{"compound": "Mg2Sn2As3P", "space_group": "No. 5", "system": "electron carriers", "method": "r²SCAN + spin-orbit coupling", "thermopower S with 1e+18 carriers/cm³ at 600 K [uV/K]": -318, "thermopower S with 1e+19 carriers/cm³ at 600 K [uV/K]": -148, "thermopower S with 1e+20 carriers/cm³ at 600 K [uV/K]": -110}
{"compound": "Ca5Ge3O11", "space_group": "No. 2", "system": "electron carriers", "method": "HSE06 + spin-orbit coupling", "thermopower S with 1e+18 carriers/cm³ at 600 K [uV/K]": -484, "thermopower S with 1e+19 carriers/cm³ at 600 K [uV/K]": -289, "thermopower S with 1e+20 carriers/cm³ at 600 K [uV/K]": -118}
{"compound": "CdIn2GeAs4", "space_group": "No. 121", "system": "free holes", "method": "HSE06 + spin-orbit coupling", "thermopower S with 1e+18 carriers/cm³ at 600 K [uV/K]": 502, "thermopower S with 1e+19 carriers/cm³ at 600 K [uV/K]": 341, "thermopower S with 1e+20 carriers/cm³ at 600 K [uV/K]": 176, "thermopower S with 1e+21 carriers/cm³ at 600 K [uV/K]": 73}
{"compound": "gallium bismuth arsenide (Ga8BiAs7)", "space_group": "No. 216", "system": "free holes", "method": "r²SCAN + spin-orbit coupling", "remark": "The undoped crystal's own electrons and holes change the coefficient by 10 μV/K or more up to 10¹⁹ per cm³ at 300 K, up to 10¹⁹ at 600 K and up to 10²⁰ at 900 K, and the second set's often at heavier doping and lower temperature too. Those values, of which some even have their sign reversed, hang on the gap, and on giving electrons and holes the same relaxation time. r2SCAN can close a real gap", "thermopower S with 1e+18 carriers/cm³ at 600 K [uV/K]": -39, "thermopower S with 1e+19 carriers/cm³ at 600 K [uV/K]": 136, "thermopower S with 1e+20 carriers/cm³ at 600 K [uV/K]": 140, "thermopower S with 1e+21 carriers/cm³ at 600 K [uV/K]": 50}